According to DFT (r2SCAN), As-site Mg in Cu3AsS4 in Pmn21 (12.5% Mg-doped) has a calculated gap between filled and empty levels of 0.000 eV.
According to DFT (PBEsol), Ni6MgP4 in P-6m2 has a density of states within about 0.4 eV of the Fermi level of 0.510 states/eV per atom.